crystal  case  theory  remark  energy change on moving the solute from a substitutional site in bulk NiAl to the segregation site [eV]
Σ3 (112)[1-10] symmetric tilt CSL boundary in CsCl-type NiAl with Ni substituted by Mo  substituting for Ni 2.4 Å from the boundary plane, one solute atom per 0.80 nm²  DFT-r2SCAN  not checked against measurements  -0.18